First-principles data

Crystal	Space group	System	Method	Remark	Result
orthorhombic Ca3PbS4	Cmmm, no. 65	-	BEEF-vdW	-	atomic volume 24.9 Å³/atom
rhombohedral SnMg6SSe6	R3m, no. 160	-	SevenNet-0 (machine-learned potential)	-	lowest optical phonon frequency at Γ (imaginary shown as negative) 33.33 cm^-1
Fe6CGe2	P-62m	-	PBEsol+SOC	-	density of electronic states g(E) within roughly 0.2 eV on either side of the Fermi level 0.789 states/eV per atom; largest local magnetic moment (spin contribution) 2.167 μB; maximum on-site orbital magnetic moment (absolute value) 0.059 μB
Ba3Sc2Bi4	C2/m	+1.5% biaxial strain in the (100) plane, other dimensions held	hybrid DFT (HSE06)	-	calculated lowest direct band-gap energy E_dir 0.973 eV
hexagonal TiCuLa3Se7	P63, no. 173	-	AM05	doubtful: it includes the strain energy of another functional's geometry	heat of formation -1.58 eV atom⁻¹
tetragonal HfLu2N2S2	I4/mmm, no. 139	-	DFT (PBEsol)	-	density 9.009 g/cm³; average nearest-neighbor distance 2.338 Å; a-axis length 4.098 Å; length of lattice vector c 13.62 Å; mean distance between the lutetium site and the 14 closest atoms 2.970 Å
Zr4Te5S	C2/m	-1.5% biaxial strain in the (010) plane	PET-OMAD-S (machine-learned potential)	-	atomic volume 24.8 Å³/atom
tetragonal PtRu2Zr3	P4/mmm, no. 123	biaxial ε∥ = +3%, (001) plane	hybrid DFT (HSE06)	-	density of electronic states g(E) within roughly 0.2 eV on either side of the Fermi level 0.514 states/eV per atom
InGa2BSb4	R3m	-	PET-OMat-S (machine-learned potential)	-	heat of formation 0.16 eV atom⁻¹
orthorhombic SrSnO3 (strontium stannate)	Imma, no. 74	biaxial ε∥ = -1%, (100) plane	DFT (PBEsol)	-	strong-absorption edge at α = 10 × 10⁴ cm⁻¹ 3.325 eV; optical reflectivity at a wavelength of 589 nm 14.53 %; RI at 589 nm 2.232; extinction coefficient at 589 nm 0.000; RI at 193 nm 2.536; extinction coefficient at 193 nm 0.711
triclinic C6H22Br4N2Sn	P-1, no. 2	at 2 gigapascals	DFT (r2SCAN)	doubtful	orientationally averaged effective hole mass (harmonic average) 2.323 m_e
tetragonal Ni2RhW	I4/mmm, no. 139	-	DFT-LDA	doubtful: it includes the strain energy of another functional's geometry	heat of formation -0.13 eV atom⁻¹